Calculated properties

| compound | system | theory | remark | initial-state energy (molecule next to the bond) referenced to the free gas and the bare glass [eV] |
|---|---|---|---|---|
| amorphous SiC:H with a hydrogen content of 42 at.% (simulation cell Si$_{40}$C$_{44}$H$_{60}$) | reaction Si-Si + H2O → Si-OH + H-Si of one molecule with one Si-Si bond, local environment of one typical 2.31 Å bond: 1 H, 2 C and 1 Si around the attacked Si, 2 C and 2 Si around the departing Si, with angles of 103°, 113° and 114° to the bond at the latter | rev-vdW-DF2 on r²SCAN+rVV10 geometries | not checked against measurements; the glass is a bond-switching model | -0.17 |
| phosphosilicate glass with one P to eight Si (modelled as Si32P4O74) | reaction P=O + NH3 → P(NH2)-OH of one molecule with one P=O bond, at one 1.46 Å bond picked as typical, with the attacked P bonded to O at 1.46, O at 1.55, O at 1.57 and O at 1.58 Å, and the double bond's O to 1 P | rev-vdW-DF2 on r²SCAN+rVV10 geometries | not checked against measurements; the glass is a bond-switching model; other bonds change too | -0.09 |
| silicon-rich a-SiN:H ([H] = 13 at.%, cell composition Si$_{52}$N$_{56}$H$_{16}$) | reaction Si-N + NH3 → Si-NH2 + H-N of one molecule with one Si-N bond, one representative bond, d(Si–N) = 1.75 Å, forming ∠Si–N–Si = 118° and 127°, attacked Si bound to 4 N, leaving N to 3 Si | PBE0-D3(BJ) on r²SCAN+rVV10 geometries | not checked against measurements; the glass is a bond-switching model | -0.62 |
| amorphous-phase MgSiO$_3$ | reaction Si-O + H2O → Si-OH + H-O of one molecule with one Si-O bond, at a typical Si–O–Si linkage of 122°, breaking bond 1.62 Å, target Si bonded to 4 O, leaving O to 2 Si | PBE0-D3(BJ) on r²SCAN+rVV10 geometries | not checked against measurements; a learned potential made the glass; other bonds change too; the search is unsure in glasses with a metal | -0.81 |
| bridged organosilica glass (SiCOH) with 25% CH$_2$ and 75% O bridges (simulated as Si$_{32}$C$_{16}$O$_{48}$H$_{32}$) | reaction Si-C + H2 → Si-H + H-C of one molecule with one Si-C bond, one representative site, d(Si–C) = 1.87 Å, attacked Si bound to 1 O + 3 C, leaving C to 2 H + 2 Si, ∠Si–C–X = 109°, 110°, 116° | rev-vdW-DF2 on r²SCAN+rVV10 geometries | not checked against measurements; the glass is a bond-switching model | -0.08 |
| methyl-terminated OSG (SiCOH) with Me/Si = 1.0 (Si$_{22}$C$_{22}$O$_{33}$H$_{66}$ cell) | reaction Si-O + HBr → Si-Br + H-O of one molecule with one Si-O bond, at one 1.64 Å bond picked for a low transition state, with the attacked Si bonded to O at 1.62, O at 1.64, O at 1.65 and C at 1.84 Å, and the leaving O to 2 Si at an angle of 127° to the bond | r²SCAN on r²SCAN+rVV10 geometries | not checked against measurements; the glass is a bond-switching model | -0.23 |
| amorphous Y2Si2O7 | reaction Si-O + H2O → Si-OH + H-O of one molecule with one Si-O bond, at one 1.7 Å bond picked for a low product, with the attacked Si bonded to 4 O, and the leaving O to 2 Si and 1 Y at angles of 128° and 139° to the bond | r²SCAN+rVV10 | not checked against measurements; a learned potential made the glass; other bonds change too; the search is unsure in glasses with a metal | -0.32 |
| amorphous-phase HfSiO$_4$ | reaction Hf-O + H2 → Hf-H + H-O of one molecule with one Hf-O bond, at one representative 2.24 Å Hf–O bond, attacked Hf coordinated by 6 O, leaving O by 1 Si and 2 Hf at 104° and 127° to that bond | PBE0-D3(BJ) on r²SCAN+rVV10 geometries | not checked against measurements; a learned potential made the glass; the search is unsure in glasses with a metal | -0.10 |
| amorphous Si$_{28}$B$_6$P$_4$O$_{75}$ (BPSG, 3 B : 2 P : 14 Si) | reaction P-O + H2 → P-H + H-O of one molecule with one P-O bond, at one 1.56 Å bond of the attacked PO4 unit, selected for low transition-state energy, the leaving O bridging 1 P and 1 Si at an angle of 152° | r²SCAN+rVV10 | not checked against measurements; the glass is a bond-switching model | 0.29 |
| carbon-doped oxide (SiCOH) with two CH3 for every three Si (amorphous Si$_{27}$C$_{18}$O$_{45}$H$_{54}$ model) | reaction Si-CH3 + H2S → Si-SH + CH4 of one molecule with one Si-CH3 bond, one bond chosen for a low TS, 1.83 Å long, coordination 3 O + 1 C at the attacked Si and 3 H + 1 Si at the leaving C, angles to the bond at that C 111°, 111°, 111° | r²SCAN+rVV10 | not checked against measurements; the glass is a bond-switching model | -0.20 |
| a-SiCN:H (21 at.% H, Si$_{46}$N$_{32}$C$_{26}$H$_{28}$) | reaction Si-C + NH3 → Si-NH2 + H-C of one molecule with one Si-C bond, one representative site, d(Si–C) = 1.88 Å, attacked Si bound to 2 N + 2 C, leaving C to 1 H + 3 Si, ∠Si–C–X = 109°, 114°, 116° | r²SCAN+rVV10 | not checked against measurements; the glass is a bond-switching model; this glass's gap and easiest reactions may be those of defects | -0.64 |
| a-SiCN:H (39 at.% H, Si$_{36}$N$_{22}$C$_{28}$H$_{54}$) | reaction Si-C + HCl → Si-Cl + H-C of one molecule with one Si-C bond, one representative 1.85 Å bond forming angles of 106°, 110° and 116° at C, with 1 H, 1 N and 2 C substituents on the attacked Si and 1 H and 3 Si on the leaving C | PBE0-D3(BJ) on r²SCAN+rVV10 geometries | not checked against measurements; the glass is a bond-switching model | -0.24 |